DFT results

According to PBEsol, TaCoIrAl in Pmmm, No. 47 (cell parameters taken from TaRuIrAl) has a lowest zone-center optical phonon frequency (negative if imaginary) of 54.88 1/cm.
According to PET-OMat-S (machine-learned potential), TaTiNi2Ge4 in P4mm, No. 99 (pressurized to 10 GPa) has a lowest zone-center optical phonon frequency (negative if imaginary) of 95.84 1/cm.
According to PET-OMAD-S+D3(BJ) (machine-learned potential), MgBi4O8 in P-1, No. 2 (under biaxial strain of -2% in the (001) plane) has a lowest zone-center optical phonon frequency (negative if imaginary) of 45.26 1/cm.
At the PET-OMAD-S (machine-learned potential) level, Hf3CN2 in Immm, No. 71 (cell parameters taken from Hf3BN2) shows a lowest zone-center optical phonon frequency (negative if imaginary) of 125.5 1/cm.
According to PBEsol, Ca2AlBiO6 in I4/m has a lowest zone-center optical phonon frequency (negative if imaginary) of -156.3 1/cm, an orientationally averaged electronic relative permittivity εr,∞ of 4.920 and a n∞ (orientational average) of 2.218.
At the PBEsol level, CuAuCdGeS3Te in P1, No. 1 (pressurized to 2 GPa) shows a lowest zone-center optical phonon frequency (negative if imaginary) of 31.28 1/cm.
According to PBEsol, CrS2 (chromium disulfide) in Pa-3, No. 205 has a lowest zone-center optical phonon frequency (negative if imaginary) of 144.1 1/cm.
At the LDA level, ordered Mg0.75Hg0.25S in P-43m, No. 215 shows a lowest zone-center optical phonon frequency (negative if imaginary) of 55.38 1/cm.
According to PET-MAD-S 1.6 (machine-learned potential), V5Pt3 in P-4m2, No. 115 has a lowest zone-center optical phonon frequency (negative if imaginary) of 64.85 1/cm.
At the r2SCAN level, MgCdSe2 in R3m shows a lowest zone-center optical phonon frequency (negative if imaginary) of 45.17 1/cm.
At the MACE-MPA-0 (machine-learned potential) level, Ti3N in P6_322, No. 182 shows a lowest zone-center optical phonon frequency (negative if imaginary) of 121.4 1/cm.
According to r2SCAN, ordered Ba1.5Sr0.5ZnS3 in Cm, No. 8 has a lowest zone-center optical phonon frequency (negative if imaginary) of -59.40 1/cm, an orientationally averaged electronic relative permittivity εr,∞ of 5.145 and a n∞ (orientational average) of 2.268.
According to N12, VNi2Si2 in I4/mmm, No. 139 has a lowest zone-center optical phonon frequency (negative if imaginary) of 162.6 1/cm.
At the PBEsol level, tetragonal perovskite potassium niobate (ε = +2% along [001], all other strain components zero) shows a lowest zone-center optical phonon frequency (negative if imaginary) of -88.88 1/cm, an orientationally averaged electronic relative permittivity εr,∞ of 5.533, a n∞ (orientational average) of 2.352 and a birefringence (ne − no) of -0.282. Experimentally, unstrained KNbO3 (Amm2) has an electronic permittivity of 4.69 and a refractive index of 2.3. Experimentally, unstrained KNbO3 (orthorhombic, Amm2) has a size of the birefringence of 0.1323 (single crystal, at 1064 nm).
At the PBEsol level, ordered Al0.125In0.75Ga0.125N in P3m1, No. 156 shows a lowest zone-center optical phonon frequency (negative if imaginary) of 39.30 1/cm.
According to PBEsol, CaZrGeO5 in C2/c, No. 15 (under biaxial strain of +0.8% in the (001) plane) has a lowest zone-center optical phonon frequency (negative if imaginary) of -32.30 1/cm, an orientationally averaged electronic relative permittivity εr,∞ of 3.942 and a n∞ (orientational average) of 1.985.